Calculated properties

Crystal & Functional & Distance from the central Lu to the ligand N atom [Å] & IAO charge on the central Lu [e] & QTAIM atomic charge q(Lu) at the central atom [e] \\
\hline
gaseous Lu(NEtMe)3 & PBE0-D3(BJ) & 2.116 & 1.12 & 2.04 \\